Computed values

| compound | space group | method | volume [Å³ per atom] |
|---|---|---|---|
| Sn₂MnO₂Br₂ | C2/m, #12 | r2SCAN+U+rVV10 | 21.4 |
| Al₈Ni₃Y₃ | C2/m, #12 | r²SCAN | 17.2 |